Calculated properties

DFT (r2SCAN) predicts that PdCuSi (P4/nmm) has a Pd-4d N(EF) per eV per Pd atom of 0.24, a Cu-3d N(EF) per eV per Cu atom of 0.13 and a Si-3p N(EF) per eV per Si atom of 0.46.
DFT (r2SCAN) gives La9Al3O2 (P-3m1) a La-5d N(EF) per eV per La atom of 0.79, a La-4f N(EF) per eV per La atom of 0.093, an Al-3p N(EF) per eV per Al atom of 0.22 and an O-2p N(EF) per eV per O atom of 0.047.
DFT (r2SCAN) gives SrAu3Ge (P4/nmm) a Sr-4d N(EF) per eV per Sr atom of 0.57, an Au-5d N(EF) per eV per Au atom of 0.072, a Ge-4s N(EF) per eV per Ge atom of 0.091 and a Ge-4p N(EF) per eV per Ge atom of 0.33.
DFT (r2SCAN) predicts that CaAg10Ga2 (Fmmm) has a Ca-3d N(EF) per eV per Ca atom of 0.32, an Ag-4d N(EF) per eV per Ag atom of 0.042, a Ga-4s N(EF) per eV per Ga atom of 0.067 and a Ga-4p N(EF) per eV per Ga atom of 0.44.
DFT (r2SCAN) predicts that Cu4InGe (F-43m) has a Cu-3d N(EF) per eV per Cu atom of 0.067, an In-5s N(EF) per eV per In atom of 0.13, an In-5p N(EF) per eV per In atom of 0.24, a Ge-4s N(EF) per eV per Ge atom of 0.12 and a Ge-4p N(EF) per eV per Ge atom of 0.24.
DFT (r2SCAN) gives La4PtAg3 (P4/mmm) a La-5d N(EF) per eV per La atom of 1.13, a La-4f N(EF) per eV per La atom of 0.13, a Pt-5d N(EF) per eV per Pt atom of 0.25 and an Ag-4d N(EF) per eV per Ag atom of 0.073.
DFT (r2SCAN) predicts that ErPtAl (Pnma) has an Er-5d N(EF) per eV per Er atom of 0.50, a Pt-5d N(EF) per eV per Pt atom of 0.14 and an Al-3p N(EF) per eV per Al atom of 0.38.
DFT (r2SCAN) predicts that Pt2GaSb (P-6m2) has a Pt-5d N(EF) per eV per Pt atom of 0.25, a Ga-4s N(EF) per eV per Ga atom of 0.063, a Ga-4p N(EF) per eV per Ga atom of 0.25, a Sb-5s N(EF) per eV per Sb atom of 0.062 and a Sb-5p N(EF) per eV per Sb atom of 0.44.
DFT (r2SCAN) gives Sr3Pt7Sn2 (R-3m) a Sr-4d N(EF) per eV per Sr atom of 0.21, a Pt-5d N(EF) per eV per Pt atom of 0.26, a Sn-5s N(EF) per eV per Sn atom of 0.037 and a Sn-5p N(EF) per eV per Sn atom of 0.34.
DFT (r2SCAN) gives ordered Mg0.25Zn0.75 (P63/mmc) a Zn-3d N(EF) per eV per Zn atom of 0.006.
DFT (r2SCAN) gives Y3TiAl8 (R3m) an Y-4d N(EF) per eV per Y atom of 0.67, a Ti-3d N(EF) per eV per Ti atom of 1.03 and an Al-3p N(EF) per eV per Al atom of 0.16.
DFT (r2SCAN) predicts that CeNiRhSi2 (P4/nmm) has a Ce-5d N(EF) per eV per Ce atom of 0.43, a Ce-4f N(EF) per eV per Ce atom of 1.23, a Ni-3d N(EF) per eV per Ni atom of 0.26, a Rh-4d N(EF) per eV per Rh atom of 0.18 and a Si-3p N(EF) per eV per Si atom of 0.18.
DFT (r2SCAN) predicts that Ca4Pt7Ge6 (Im-3m) has a Ca-3d N(EF) per eV per Ca atom of 0.29, a Pt-5d N(EF) per eV per Pt atom of 0.28, a Ge-4s N(EF) per eV per Ge atom of 0.057 and a Ge-4p N(EF) per eV per Ge atom of 0.42.
DFT (r2SCAN) predicts that Zr2S (Pnnm) has a Zr-4d N(EF) per eV per Zr atom of 0.72 and a S-3p N(EF) per eV per S atom of 0.051.
DFT (r2SCAN) gives Zr3Sn (Cmcm) a Zr-4d N(EF) per eV per Zr atom of 0.80, a Sn-5s N(EF) per eV per Sn atom of 0.021 and a Sn-5p N(EF) per eV per Sn atom of 0.14.
DFT (r2SCAN) predicts that HfZr2Pt9 (P4/mmm) has a Hf-5d N(EF) per eV per Hf atom of 0.080, a Zr-4d N(EF) per eV per Zr atom of 0.13 and a Pt-5d N(EF) per eV per Pt atom of 0.024.
r²SCAN+rVV10 gives TaMoSe2S2 (P-6m2) a Ta-5d N(EF) per eV per Ta atom of 1.40, a Mo-4d N(EF) per eV per Mo atom of 0.24, a Se-4p N(EF) per eV per Se atom of 0.054 and a S-3p N(EF) per eV per S atom of 0.20.
r²SCAN+rVV10 gives TeSeBr (Cmcm) a Te-5s N(EF) per eV per Te atom of 0.006, a Te-5p N(EF) per eV per Te atom of 0.40, a Se-4p N(EF) per eV per Se atom of 0.26 and a Br-4p N(EF) per eV per Br atom of 0.071.
DFT (r2SCAN) gives Sr6Ca12Mg (R-3) a Sr-4d N(EF) per eV per Sr atom of 1.35 and a Ca-3d N(EF) per eV per Ca atom of 0.79.
DFT (r2SCAN) predicts that Ta4CoNi (I422) has a Ta-5d N(EF) per eV per Ta atom of 0.93, a Co-3d N(EF) per eV per Co atom of 0.60 and a Ni-3d N(EF) per eV per Ni atom of 0.35.
DFT (r2SCAN) predicts that BaFeNiAs2 (I-4m2) has a Ba-5d N(EF) per eV per Ba atom of 0.33, a Fe-3d N(EF) per eV per Fe atom of 0.75, a Ni-3d N(EF) per eV per Ni atom of 0.88, an As-4s N(EF) per eV per As atom of 0.015 and an As-4p N(EF) per eV per As atom of 0.42.
r²SCAN+U predicts that Rb3Cu2F6 (I4/mmm) has a Cu-3d N(EF) per eV per Cu atom of 0.80 and a F-2p N(EF) per eV per F atom of 0.038.
DFT (r2SCAN) predicts that Y3Mg3CuAgAu (P-6) has an Y-4d N(EF) per eV per Y atom of 1.23, a Cu-3d N(EF) per eV per Cu atom of 0.073, an Ag-4d N(EF) per eV per Ag atom of 0.048 and an Au-5d N(EF) per eV per Au atom of 0.063.
DFT (r2SCAN) predicts that Ta6NbRu2 (C2/m) has a Ta-5d N(EF) per eV per Ta atom of 0.53, a Nb-4d N(EF) per eV per Nb atom of 0.75 and a Ru-4d N(EF) per eV per Ru atom of 0.32.
DFT (r2SCAN) gives LaOsGe3 (I4mm) a La-5d N(EF) per eV per La atom of 0.26, a La-4f N(EF) per eV per La atom of 0.11, an Os-5d N(EF) per eV per Os atom of 0.65, a Ge-4s N(EF) per eV per Ge atom of 0.048 and a Ge-4p N(EF) per eV per Ge atom of 0.21.
DFT (r2SCAN) predicts that Na2Ti2Bi2O (I4/mmm) has a Ti-3d N(EF) per eV per Ti atom of 0.52, a Bi-6s N(EF) per eV per Bi atom of 0.004, a Bi-6p N(EF) per eV per Bi atom of 0.29 and an O-2p N(EF) per eV per O atom of 0.032.
DFT (r2SCAN) gives BaRhOF4 (Pbcm) a Ba-5d N(EF) per eV per Ba atom of 0.009, a Rh-4d N(EF) per eV per Rh atom of 0.46, an O-2p N(EF) per eV per O atom of 0.16 and a F-2p N(EF) per eV per F atom of 0.035.
DFT (r2SCAN) predicts that Y2Fe5B4 (Fmmm) has an Y-4d N(EF) per eV per Y atom of 0.28, a Fe-3d N(EF) per eV per Fe atom of 0.40 and a B-2p N(EF) per eV per B atom of 0.082.
DFT (r2SCAN) gives Ni2Sn2Sb (P21/m) a Ni-3d N(EF) per eV per Ni atom of 0.40, a Sn-5s N(EF) per eV per Sn atom of 0.083, a Sn-5p N(EF) per eV per Sn atom of 0.22, a Sb-5s N(EF) per eV per Sb atom of 0.046 and a Sb-5p N(EF) per eV per Sb atom of 0.42.
DFT (r2SCAN) predicts that AmSi2 (I41/amd) has an Am-6d N(EF) per eV per Am atom of 0.29, an Am-5f N(EF) per eV per Am atom of 0.26 and a Si-3p N(EF) per eV per Si atom of 0.095.
DFT (r2SCAN) gives HfRhAs (Pnma) a Hf-5d N(EF) per eV per Hf atom of 0.074, a Rh-4d N(EF) per eV per Rh atom of 0.078, an As-4s N(EF) per eV per As atom of 0.001 and an As-4p N(EF) per eV per As atom of 0.021.
DFT (r2SCAN) predicts that Ce3Si2 (P4/mbm) has a Ce-5d N(EF) per eV per Ce atom of 0.61, a Ce-4f N(EF) per eV per Ce atom of 1.17 and a Si-3p N(EF) per eV per Si atom of 0.12.